First-principles data

Ta3MoSe8 (P1, no. 1), V_Se^0 (site 4 of 8), supercell size: 24 atoms, reference: pure elements
functional: PET-OMAD-S (machine-learned potential)
remark: doubtful: it includes the strain energy of another functional's geometry
defect formation energy: 2.91 eV

BiInO3 (Pnma), (100) surface, 9.1 Å film
functional: DFT (PBE)
surface energy: 0.64 J/m2

alpha-Si3N4, C_N (site 1 of 4), 1 out of 16
functional: PBE+D3(BJ)
remark: doubtful: it includes the strain energy of another functional's geometry
substitution energy: 3.63 eV

galena (PbS), (110) slab, slab thickness = 10.6 Å
functional: PET-MAD-S 1.6 (machine-learned potential)
surface energy: 0.54 J/m2

MoRuP (P-62m, no. 189)
functional: DFT (PBE)
volume: 13.7 Å³/atom

Bi2Sb2Se3Te2S (Pm, no. 6)
functional: r2SCAN+D3(BJ)
remark: doubtful: it includes the strain energy of another functional's geometry
energy of formation: -0.31 eV/atom

Li2TiF6 (P42/mnm, no. 136), (001) slab, slab thickness = 4.5 Å
functional: r2SCAN+D3(BJ)-ATM
surface energy: 0.43 J/m2

Sb3N5 (Cmcm, no. 63)
functional: SevenNet-l3i5 (machine-learned potential)
volume: 14.1 Å³/atom